## gaseous SnH2(OMe), name: dihydrido(methoxo)tin
ωB97M-V//ωB97X-D3(BJ) results
positive-ion energy change on relaxing from the neutral's geometry: -0.97 eV
energy of the relaxed anion relative to the anion at the neutral geometry: -0.68 eV

## a-Al2O3 with a surface OH coverage of 7.2 per nm², reaction OH* + FC6H4NH2 → C6H5FN* + H2O, A = 1.11 nm² per cell
rev-vdW-DF2//r2SCAN+rVV10 results
remark: r2SCAN+rVV10 missed its lab check on barriers; one patch of a glass that a learned potential made; the slab has a lower form
activation barrier relative to the adsorbed state: 1.51 eV
transition-state energy relative to the separated reactants: 0.21 eV

## bixbyite indium sesquioxide, diffusion of interstitial K, path: the lowest for long-range travel, charge +1
HSE06 results
remark: a rival form or path lies close; not checked against measurements
lowest principal component of the activation elastic dipole tensor, transition state minus the orientation average of the ground state (positive if the crystal expands): -1.9 eV
intermediate principal value of the saddle-point elastic dipole tensor relative to the orientation-averaged ground state (positive = expansive): 6.2 eV
maximum eigenvalue of the elastic dipole difference P_saddle − ⟨Pgs⟩, with ⟨ ⟩ the average over orientations (positive = expansive): 6.7 eV

## neutral Co atom interacting with a neutral Re atom in vacuum, energies in the center-of-mass system, collision at zero impact parameter, lowest state found
scalar-relativistic ωB97M-V results
remark: not checked against measurements
minimum internuclear distance at a collision energy of 300 eV: 0.849 Å
minimum internuclear distance at a collision energy of 1000 eV: 0.644 Å
minimum internuclear distance at a collision energy of 3000 eV: 0.469 Å

## Mg-doped wurtzite ZnO with Mg on 16.7% of cation sites, (0001) film, +2% biaxial strain, one Zn40Mg8O48 SQS, lowest-barrier unconstrained switching path found, 48 f.u.
HSE06 on r2SCAN+rVV10 geometries results
computed VBM–CBM gap (at the transition state): 2.98 eV

## one V atom on free-standing monolayer 1H-MoS2 with two S vacancies, one in each face and as close as they can be, where it lands, in a periodic sheet of 79 atoms
HSE06+rVV10 on r2SCAN+rVV10 geometries results
highest occupied level relative to vacuum on the atom side: -5.76 eV
bottom empty electronic level, measured from the vacuum level on the side where the atom sits: -4.27 eV

## gaseous pentamethoxotantalum (Ta(OMe)5), C atom (bonded to 3 H and O; one of 5 alike), molecule in isolation
RPBE ΔSCF on r2SCAN+rVV10 geometries results
remark: its lab check passed, but lacked some of these elements
carbon 1s ionisation energy referred to the vacuum level and calibrated against one measured line: 291.69 eV
shift in C 1s core ionisation energy relative to carbon attached to 4 H in CH4 gas: 0.85 eV

## α-cristobalite SiO2(101) with a surface Si-H density of 4.9 nm⁻², MoOCl4 adsorbed, A = 1.63 nm² per cell
transition-state theory on r2SCAN+rVV10 results
remark: not checked against measurements
Arrhenius activation energy of molecular desorption at 250 °C: 0.39 eV
log10(A_des / s⁻¹) for molecular desorption at 250 °C: 16.7
lg(k_des/s⁻¹), molecular desorption, T = 150 °C: 12.0
lg(k_des/s⁻¹), molecular desorption, T = 250 °C: 12.9

## InGaZnO4 in a low-density amorphous state at 4.75 g/cm³, O atom (bonded to 2 In, 1 Ga and 1 Zn; 3.27 Å from the defect) at an O vacancy (charge +2; the missing O was bonded to 1 In, 1 Ga and 1 Zn; nearest metals Zn at 1.7 Å, In at 2.3 Å, Ga at 2.3 Å, Ga at 3.3 Å and Zn at 3.5 Å)
HSE06 on r2SCAN geometries results
remark: such values missed their lab check; a learned potential made the glass; the sign means little, as η is near 1
¹⁷O quadrupole coupling constant (C_Q): 2.63 MHz

## monoclinic gallia, C dopant on an O site, 3-fold O site (2 tetrahedral Ga neighbors), q = 0, off-site C configuration, n_def = 1e20 cm⁻³
PBEsol (partly with r2SCAN force constants) + T-matrix and Boltzmann transport results
remark: the same calculation in r2SCAN missed its lab check
mean defect scattering rate of 1.5 THz phonons: 1.3 ns⁻¹
mean defect scattering rate of 2 THz phonons: 7.1 ns⁻¹
mean defect scattering rate of 3 THz phonons: 21 ns⁻¹
mean defect scattering rate of 4 THz phonons: 73 ns⁻¹
mean defect scattering rate of 6 THz phonons: 90 ns⁻¹

## cell of 16 MgO formula units in the NaCl structure with 1 Be substituting for Mg, (111) film at +2% biaxial strain, space group Cm, pseudocubic axes a ≤ b ≤ c
r2SCAN+rVV10 results
remark: not checked against measurements
a: 4.221 Å
unit-cell edge length b: 4.224 Å
unit-cell edge length c: 4.224 Å
cell volume per formula unit: 18.81 Å3
maximum angular distortion of the unit cell from 90°: 1.2 deg

## the gas-phase reaction SiH3CH2CHCH2 → CH3CHCH2 + SiH2
CCSD(T)//PBE0-D3(BJ) results
remark: the same calculation in ωB97M-V missed its lab check on main-group barriers
ΔH‡ at 298 K for one step: 280.6 kJ mol⁻¹